## quartz-type BPO4 (P3121)
G0W0 with the Bethe-Salpeter equation (from r2SCAN) results
remark: estimated for the indirect exciton, with the direct one at 10.35 eV
computed optical gap by G0W0 and the Bethe-Salpeter equation: 10.20 eV

## Rb4NaGeO3N2H3 (P-1)
G0W0 with the Bethe-Salpeter equation (from r2SCAN) results
computed optical gap by G0W0 and the Bethe-Salpeter equation: 3.19 eV
energy of the lowest direct exciton by G0W0 and the Bethe-Salpeter equation: 3.21 eV
computed binding energy of the exciton that the optical gap counts: 0.78 eV

## C42H22O2N6S8 (P-1)
G0W0 with the Bethe-Salpeter equation (from r2SCAN) results
remark: estimated for the indirect exciton, with the direct one at 1.84 eV
computed optical gap by G0W0 and the Bethe-Salpeter equation: 1.52 eV

## α-quartz SiO2 (P3_221)
G0W0 with the Bethe-Salpeter equation (from r2SCAN) results
remark: estimated for the indirect exciton, with the direct one at 8.87 eV
computed optical gap by G0W0 and the Bethe-Salpeter equation: 8.56 eV
lab value: band gap 9.0 eV (quartz, approximate)